First-principles data

Pca2₁ ZrO2 with 25% Ti on the cation sites, stress-free, one quasi-random Zr24Ti8O64 cell, single domain, axis 1 the long one and 3 along the polarization as counted from fluorite | r²SCAN+rVV10 (remark: not checked against measurements; functionals disagree widely) | thin-film piezoelectric coefficient d33,f along c, substrate-clamped -12.82 pm/V
Ru/o-Hf0.5Zr0.5O2/Ru stack in short circuit ((111)-oriented Pca2_1 film, (0001)-oriented metal), 6 cation planes thick, ordered alloy, hcp Ru strained to fit the film, abrupt single-domain model, polarization counted from cubic fluorite, polarized from bottom to top, with one O vacancy just under cation plane 6 from the bottom (by its place in the cubic fluorite), on a site that is threefold in the bulk, one per 45 Å², neutral cell | PBEsol on r²SCAN+rVV10 geometries (remark: not checked against measurements) | formation energy of a vacancy with respect to O2 at 0 K, without correction 4.66 eV
gas-phase dissociation Ta(iPr)Cl4⁺ → Ta(iPr)Cl3⁺ (rearranged) + Cl | ωB97M-V//ωB97X-D3(BJ) (remark: not checked against measurements) | 0 K dissociation energy 1.96 eV
wurtzite beryllium monoxide, Li_Be center, in its lowest form at each charge | HSE06 (remark: not checked against measurements) | lowest principal value of the force dipole tensor at defect charge q = 0 (positive when it dilates the crystal) 3.9 eV | intermediate eigenvalue of the elastic dipole tensor in charge state 0 (positive for lattice expansion) 10.1 eV | maximum eigenvalue of the elastic dipole tensor Pij for q = 0 (positive = expansive) 10.1 eV